DFT results

When CuNaS (P4/nmm, tetragonal) is calculated with r2SCAN+rVV10, the net moment is 0.00 μB per atom.

When Rb2KNaO2 (Ibam) is calculated with PBE, the net moment is 0.00 μB per atom.

When Na4OCl2 (I4/mmm) is calculated with r2SCAN+rVV10, the net moment is 0.00 μB per atom.

We ran r2SCAN on Ac3NS3 (P6_3/m, hexagonal) and found that its net moment is 0.00 μB per atom.

When GdTiNbO6 (P21/c) is calculated with r2SCAN+U, the net moment is 0.00 μB per atom.

When MgTb2 (I4/mmm, tetragonal) is calculated with PBE (remark: 4f moments left out), the net moment is 0.11 μB per atom.

We ran PBE on Fe6Ge4NbSi2 (P6/mmm, hexagonal) and found that its net moment is 0.00 μB per atom.

We ran r2SCAN on PbZr5 (P-62m, hexagonal) and found that its net moment is 0.00 μB per atom.

We ran r2SCAN on B4CaRu2Y (Pmn2_1, orthorhombic) and found that its net moment is 0.00 μB per atom.

We ran r2SCAN on GeNb3Se6 (P63/mcm) and found that its net moment is 0.00 μB per atom.

When CaSe4Y2 (Fd-3m, cubic) is calculated with PBE, the net moment is 0.00 μB per atom.

We ran r2SCAN+rVV10 on H2HfLu2O4 (P4_2/nmc, tetragonal) and found that its net moment is 0.00 μB per atom.